DFT results

[r2SCAN] SrInSn in P63mc: heat of formation = -0.52 eV per atom
[LDA] Sn2Bi2Te2S3 in Cm: heat of formation = -0.26 eV per atom
[LDA] AuGaO2 in P63/mmc: heat of formation = -1.46 eV per atom
[BEEF-vdW] Hf6C in P-31m: heat of formation = -0.25 eV per atom
[r2SCAN] Ta2Ru2CN3 in Pmm2: heat of formation = -0.33 eV per atom
[PBEsol] Sn2Be2SSe3 in P3m1: heat of formation = -0.47 eV per atom
[LDA] IrRhCdGa in F-43m: heat of formation = -0.22 eV per atom
[PBEsol] NiRu3 in C2/m: heat of formation = 0.15 eV per atom
[r2SCAN] La2CuSiAl6 in P4mm: heat of formation = -0.46 eV per atom
[GAM] Li3TaSe2Te2 in Cmm2: heat of formation = -0.61 eV per atom
[WC] ScGe2SbTe5 in Cm (remark: doubtful: it includes the strain energy of another functional's geometry): heat of formation = -0.36 eV per atom
[AM05] InGaAsBi in P3m1: heat of formation = -0.09 eV per atom
[r2SCAN] CrPdFeNi3 in R3m (remark: not the ground state): heat of formation = 0.06 eV per atom
[optB88-vdW] SrCuAs in P63/mmc: heat of formation = -0.87 eV per atom
[LAK] GaAl3AsP2Sb in Amm2 (remark: doubtful: the cell isn't fully relaxed): heat of formation = -0.48 eV per atom
[TPSS] BaTa2Se6 in P-31m: heat of formation = -0.98 eV per atom
[MS2] Mg4Te3S in P-43m (remark: doubtful: it includes the strain energy of another functional's geometry): heat of formation = -1.07 eV per atom
[PET-OMat-S (machine-learned potential)] Zr3Pt3GeSi2 in Imm2: heat of formation = -1.03 eV per atom
[PBEsol] Sc5Ni3 in P4/mmm: heat of formation = -0.35 eV per atom
[PET-OMAD-S (machine-learned potential)] GaAl2BN4 in Pm: heat of formation = -1.04 eV per atom
[LDA] Ta2NbSn3Se6 in P-62m: heat of formation = -0.69 eV per atom
[PBEsol] TiAuIn in F-43m: heat of formation = -0.32 eV per atom
[rMS-RPBEl] La3Au3SbP2H3 in R3: heat of formation = -0.79 eV per atom
[HSE06] Fe3RuPt4 in I4/mmm (remark: not the ground state): heat of formation = -0.42 eV per atom
[PBEsol] Ta2NbIr in Ama2: heat of formation = -0.46 eV per atom
[LDA] ZrTiMo2S8 in Cm (remark: doubtful: it includes the strain energy of another functional's geometry): heat of formation = -1.16 eV per atom
[MS0] K2Na2HfTe4 in C222: heat of formation = -0.98 eV per atom
[AM05] ZrTa2Ru6In3 in Cmmm (remark: doubtful: it includes the strain energy of another functional's geometry): heat of formation = -0.33 eV per atom
[LDA] WPt5 in R32 (remark: doubtful: it includes the strain energy of another functional's geometry): heat of formation = -0.17 eV per atom
[PBEsol] HgCdZn6Se8 in P-42m: heat of formation = -0.59 eV per atom
[r2SCAN] CsRbLi2Se2 in P4mm: heat of formation = -1.39 eV per atom
[r2SCAN] Zn4TaNbN6 in C2: heat of formation = -0.63 eV per atom